DFT results

At the LAK on r²SCAN geometries level, an In atom (bonded to 5 O; to 6 O without the defect; 2.97 Å from the defect) at interstitial H (charge +1; as a hydroxyl; nearest metals In at 2.8 Å, Zn at 2.9 Å, In at 3.0 Å, Zn at 3.0 Å and In at 3.1 Å) in low-density non-crystalline InGaZnO₄ (mass density 5.24 g/cm³) (remark: such values missed their lab check, which had only other elements; a learned potential made the glass; includes a lasting rearrangement of the glass) shows a ¹¹⁵In quadrupolar coupling constant C_Q of 269 MHz.